CoPdSi2 (Pmc2_1) by MACE-MPA-0 (machine-learned potential) (remark: without LO-TO splitting) -> highest Γ-point phonon frequency 359 cm⁻¹
ordered Sn0.5Ge1.5C3 (I-4m2) by PET-OMAD-S (machine-learned potential) (remark: without LO-TO splitting) -> highest Γ-point phonon frequency 838 cm⁻¹
LaY2RhPd2Sn3 (Amm2) by MACE-MPA-0 (machine-learned potential) (remark: without LO-TO splitting) -> highest Γ-point phonon frequency 182 cm⁻¹
HfW4Si3C8 (P3m1) by SevenNet-0 (machine-learned potential) (remark: without LO-TO splitting) -> highest Γ-point phonon frequency 831 cm⁻¹